formula  symmetry  case  theory  volume [Å³ per atom]
(H3O)Ti2O3(HF)F3·2H2O  P21  -  r2SCAN+rVV10  9.2
double perovskite Cs2NaScBr6  -  -  r2SCAN+rVV10  33.1
Pd2Cu10AuZn3Sb2  I4/mmm  -  r2SCAN  14.0
Ti6CO2  P-31m  -  r2SCAN  12.4
TaPt5Zn  P4/mmm  -  r2SCAN  15.9
Pt3Sb2  Ibam  no spin  r2SCAN  19.3
Pt2Nb14N13  R3m  -  r2SCAN  11.4
Tl2Rh5O10  P21/m  -  r2SCAN  15.2
Rb4MgO3  P-1  -  r2SCAN+rVV10  22.0
UCo3Be2  P6/mmm  -  r2SCAN  11.8
CsTa2O5F  Pna21  -  r2SCAN  16.2
MnGeO4  I41md  -  r2SCAN+rVV10  9.2